Within HSE06, Sc2CdGa3 intermetallic (space group P3m1, trigonal) is found to have a calculated band gap of 0.00 eV.
ordered Mg0.2Zn0.8S0.6Se0.4 (space group R3m, rhombohedral) (+3.6% uniaxial strain along [1-100]) was studied in optB88-vdW+U, where its calculated band gap equals 1.52 eV.